rhombohedral Bi2Se3 in R-3m, Y_{Bi} center, 1 out of 14 / rVV10 / calculated largest eigenvalue gap in the neighborhood of the Fermi level 0.462 eV / calculated energy separation between the highest filled and lowest empty states 0.462 eV [experiment: undoped Bi2Se3 (tetradymite, R-3m): band gap 0.27 eV (298 K)]
Sc2NbB6 in P6/mmm / TPSS / near-Fermi-level density of states (DOS, window half-width ≈ 0.4 eV) 0.190 states/eV per atom
Mg2CoBr6 in P-31m, two-dimensional structure, 1L nanosheet / BEEF-vdW / ionization potential 6.67 eV
Sc3HfC2Sb2 in P3m1 / N12 / near-Fermi-level density of states (DOS, window half-width ≈ 0.2 eV) 0.470 states/eV per atom
MgNbRuAl in F-43m / SCAN / calculated largest eigenvalue gap in the neighborhood of the Fermi level 0.489 eV / calculated energy separation between the highest filled and lowest empty states 0.489 eV
Na3Sr2CaSb2Bi in Amm2, neutral Bi vacancy, 36-atom cell / r2SCAN+rVV10 / cell spin magnetic moment 1 μB / maximum site-projected spin moment 0.080 μB
CrIr3 in Pmmn, (100) surface, 8.5 Å film / r2SCAN / near-Fermi-level density of states (DOS, window half-width ≈ 0.2 eV) 0.982 states/eV per atom / spin polarization near EF 17.52 % / maximum site-projected spin moment 3.059 μB
barite (BaSO4), (100)-oriented surface, film 8.8 angstroms in thickness / HSE06 / electron affinity 0.85 eV
tetragonal GeP in I4mm, (110)-oriented surface, film 12.5 angstroms in thickness / r2SCAN / near-Fermi-level density of states (DOS, window half-width ≈ 0.2 eV) 0.342 states/eV per atom
Mg3Y4Co2 in P2/m / r2SCAN / heat of formation -0.10 eV/atom
ordered Sn0.25Ge0.75Te in Pm, Al_{Ge} center (site 2 of 3), 1 out of 12 / r2SCAN / calculated energy separation between the highest filled and lowest empty states 0.000 eV
LaZnAl in C2/m, (110)-oriented surface, film 11.8 angstroms in thickness / HSE06 / calculated band gap 0.00 eV
VRuCoSi3 in R3m, Cu_{Ru} center, 1 out of 4 / r2SCAN / unit cell dimension a 3.844 Å / lattice parameter c 19.46 Å / average nearest-neighbor distance at the 8-coordinate dopant site 2.405 Å / per-atom volume change ΔV/V0 -0.899 %
Y2ScIn3Se6 in C2/m / HSE06 / mean atomic volume 27.7 Å³ per atom
Zr4Mo4CN7 in Pm, neutral N_{i} center, vs. pure elements, 32 atoms/cell / r2SCAN / formation enthalpy 0.38 eV
Pb4CdS5 in Immm / MACE-MPA-0 (machine-learned potential) / heat of formation -0.52 eV/atom
Mg3Y2Sc in P4/mmm / PBEsol / elastic modulus C33 57.12 GPa / elastic modulus C44 43.15 GPa / Poisson's ratio from the Hill-averaged bulk and shear moduli 0.290
Bi2Ge3O9 in P6_3/m, Ru_{Ge} center, 1 out of 6 / r2SCAN+rVV10 / calculated largest eigenvalue gap in the neighborhood of the Fermi level 1.382 eV / calculated energy separation between the highest filled and lowest empty states 1.382 eV
HgZnSTe in Cm / HSE06 / calculated band gap 0.75 eV
Sr2ZnNAs in P2_1/m / HSE06 / unit cell dimension a 6.930 Å / cell parameter along the b axis 4.028 Å / lattice parameter c 8.589 Å / ρ_calc 4.801 g/cc / mean nearest-neighbor separation 2.288 Å / cell angle beta (conventional cell) 108.0 degrees
KGaH2 in Cmcm, (001) surface, 18.0 Å film / WC / electron affinity 2.64 eV
Sn2SbSe4 in Fdd2, (100)-oriented surface, film 6.9 angstroms in thickness / HSE06 / work function φ 5.45 eV
Cu3AsS4 in P-43m, Sn_{As} center, 1 out of 4 / PBEsol / energy of substitution -1.12 eV
MgSc2In in Cmcm, Pb_{In} center, 1 out of 12 / r2SCAN / unit cell dimension a 6.752 Å / cell parameter along the b axis 10.44 Å / lattice parameter c 5.098 Å / average nearest-neighbor distance at the 12-coordinate dopant site 3.207 Å / per-atom volume change ΔV/V0 0.187 %